RPA@r2SCAN run on PtLi (Pmmn) (remark: doubtful: it includes the strain energy of another functional's geometry) finished: enthalpy of formation = -0.38 eV atom⁻¹